Formula & Symmetry & Case & Functional & Remark & Result \\
\hline
monoclinic ZrO$_{2}$ & P2$_{1}$/c, #14 & Ti-Mg pair ($\mathrm{Ti_{Zr}}$–$\mathrm{Mg_{Zr}}$), charge -2, atom: Mg with 7 O at 2.08 to 2.53 Å, part of the defect & r²SCAN & - & ground-state partial charge on magnesium from Bader analysis 1.71 e \\
single interstitial Mg atom in a-CaMgSi$_{2}$O$_{6}$ & - & charge state q = +1, lowest-energy site per supercell, averaged over supercells & r²SCAN & a learned potential made the glass; charge or spin leaves the guest in some cells & Bader effective charge of Mg, positive for electron loss 1.76 e; net spin moment 1 Bohr magnetons \\